First-principles data

Calculations on ScOI (space group P4/nmm, #129) with r2SCAN yield an average electron effective mass of 2.21 m_0.
With HSE06, we obtain for BiInMoO6 (space group Pca21) a calculated band-gap energy of 3.10 eV.
With r2SCAN, we obtain for Rb₂NbVO₆ (space group C2/m, #12) a calculated density of 3.97 g/cm3, a ΔE vs. competing phases of 26 meV per atom and an E_coh of 5.57 eV per atom.
With r²SCAN+rVV10, for the best-conducting or the mean polarisation, we obtain for MgPt₂ZnSn₂ (space group P4̄m2, #115) a lowest plasmon excitation energy (polarization-averaged or polarized along the best-conducting direction) of 15.11 eV.